DFT results

| Compound | Space group | Method | Volume [Å3/atom] |
|---|---|---|---|
| As2 Co1 Rh1 Sr1 | No. 119 | r2SCAN | 19.4 |